DFT results

C5H5ClN2 (space group P21/c) was studied in r²SCAN+rVV10, where its ΔE$_{hull}$ equals 272 meV per atom, its cohesive energy (E$_{coh}$) equals 4.80 eV atom⁻¹ and its calculated density equals 1.65 g/cm^3.
Within r2SCAN, monoclinic Hf$_2$Se$_3$ (space group C2/c) is found to have a mean Bader charge on hafnium atoms of 1.86 e and a mean Bader charge on selenium atoms of -1.24 e.
Within r2SCAN, monoclinic LaPd$_2$H$_3$ (space group Cc) is found to have a VB1–VB2 splitting of 0.19 eV.
orthorhombic NbO$_2$ (space group Pbca) was studied in HSE06, where its calculated E$_{gap}$ equals 0.33 eV. Measurements on NbO2 (I41/a) find a band gap of 0.88 eV.
Within r2SCAN, tetragonal Y$_4$Mg$_3$Ir (space group P4/mmm) is found to have a bare plasma frequency ω$_{pl}$ of 3.45 eV, an rms band velocity at the Fermi level of 3.86 ×10⁵ m/s, a ρ·λ of 17.8 ×10⁻¹⁶ Ω m², a smallest intraband plasma frequency of 3.07 eV, a maximum plasma frequency of 3.62 eV and a resistivity–mean free path product along the best axis of 16.9 ×10⁻¹⁶ Ω m².
Within r²SCAN+rVV10, orthorhombic ordered K$_{0.5}$Li$_{0.5}$I (space group Cmcm) is found to have an enthalpy of formation of -1.52 eV atom⁻¹.
Within r²SCAN shifted to the HSE06 gap, monoclinic MoMn$_2$P$_{12}$ (space group C2/c) is found to have an index of refraction at 41° to the a-axis for a wavelength of 589 nm of 4.72, a n at 589 nm along the indicatrix axis 15° from the crystallographic c axis of 4.83 and an index of refraction along b at a wavelength of 589 nm of 4.88.
Within r²SCAN+rVV10, InGe6Se8 (space group R-3) is found to have an In 5s PDOS at E$_F$ (states/eV/In atom) of 0.017, an In 5p PDOS at E$_F$ (states/eV/In atom) of 0.022, a Ge 4s PDOS at E$_F$ (states/eV/Ge atom) of 0.18, a Ge 4p PDOS at E$_F$ (states/eV/Ge atom) of 0.17 and a Se 4p PDOS at E$_F$ (states/eV/Se atom) of 0.42.
Within r2SCAN, cubic YMgIr$_4$ (space group F$\bar{4}$3m) is found to have an enthalpy of formation of -0.59 eV atom⁻¹.
tetragonal YCu$_6$Si$_2$ (space group P4/mmm) was studied in r2SCAN, where its ρλ along the worst axis equals 11.8 ×10⁻¹⁶ Ω m².
rhombohedral Ba$_3$SbO$_6$ (space group R$\bar{3}$) was studied in r2SCAN, where its net spin moment equals 0.10 μ_B/atom.
Within r2SCAN, Fe4RhPd5 (space group C2/m) is found to have a net spin moment of 1.58 μ_B/atom.
Ra2La2NiW2O12 (space group R-3m) was studied in r²SCAN+U, where its cell volume per atom equals 13.8 Å³/atom.
Within r²SCAN+rVV10, triclinic C$_6$H$_6$KLiO$_7$ (space group P$\bar{1}$) is found to have an EFG V$_{zz}$ (K) of -1.67 ×10²¹ V/m², an electric field gradient asymmetry η at the potassium nucleus of 0.58, an unsigned quadrupole coupling constant (QCC) of K of 2.43 MHz, a highest zero-field quadrupole resonance frequency of the K nuclei of 1.28 MHz, an EFG V$_{zz}$ (Li) of 0.108 ×10²¹ V/m² and an electric field gradient asymmetry η at the lithium nucleus of 0.17.
Within r2SCAN, monoclinic BaNiHfS$_3$ (space group P2$_1$/m) is found to have a Ba 5d PDOS at E$_F$ (states/eV/Ba atom) of 0.071, a Ni 3d PDOS at E$_F$ (states/eV/Ni atom) of 0.37, a Hf 5d PDOS at E$_F$ (states/eV/Hf atom) of 0.20 and a S 3p PDOS at E$_F$ (states/eV/S atom) of 0.052.
hexagonal CsF$_5$ (space group P6$_3$/mmc) was studied in r2SCAN, where its mean Bader basin volume V$_{Bader}$ of Cs equals 34.6 Å^3 and its mean Bader basin volume V$_{Bader}$ of F equals 15.8 Å^3.
tetragonal BaPdSb (space group I4$_1$md) was studied in r²SCAN+rVV10, where its electron occupation of the 5p subshell per barium atom equals 6.0, its occupied Ba 5p band center relative to the Fermi level equals -13.27 eV, its electron occupation of the 4d subshell per palladium atom equals 9.5, its occupied Pd 4d band center relative to the Fermi level equals -2.66 eV, its electron occupation of the 5s subshell per antimony atom equals 1.7 and its occupied Sb 5s band center relative to the Fermi level equals -9.09 eV.
Within r²SCAN+rVV10 shifted to the HSE06 gap, orthorhombic In$_3$Te$_3$I (space group Pnma) is found to have a refractive index n along [100] at λ = 589 nm of 3.46, an index of refraction along b at a wavelength of 589 nm of 3.24 and a refractive index at 589 nm for light polarized along c of 3.44.
Within r2SCAN, tetragonal KLiPa$_2$S$_5$ (space group I4/mcm) is found to have an unsigned quadrupole coupling constant (QCC) of Li of 0.075 MHz and a highest zero-field quadrupole resonance frequency of the Li nuclei of 0.037 MHz.
tetragonal Ti$_3$NiGa$_2$ (space group P4/mmm) was studied in r2SCAN, where its electron occupation of the 3d subshell per titanium atom equals 3.0, its occupied Ti 3d band center relative to the Fermi level equals -1.67 eV, its electron occupation of the 3d subshell per nickel atom equals 8.8, its occupied Ni 3d band center relative to the Fermi level equals -2.44 eV, its electron occupation of the 4s subshell per gallium atom equals 1.1 and its occupied Ga 4s band center relative to the Fermi level equals -6.95 eV.
Within r²SCAN+U+rVV10, orthorhombic ScVO$_2$Br$_2$ (space group Pmm2) is found to have a net spin moment of 0.00 μ_B/atom.
SrMg7Ag5 (space group Imm2) was studied in r2SCAN, where its CIE 1976 lightness equals 92, its a* coordinate in CIELAB color space equals 0.00, its b* (CIELAB color) equals 8 and its CIE 1976 a,b chroma equals 8.
monoclinic Tl$_3$Sr$_2$NpS$_6$ (space group C2/m) was studied in r²SCAN+rVV10, where its energy separation to the next valence band of the same spin equals 0.23 eV.
Within r2SCAN, tetragonal Ti$_5$GaSi$_2$ (space group I4/mcm) is found to have a net spin moment of 0.00 μ_B/atom.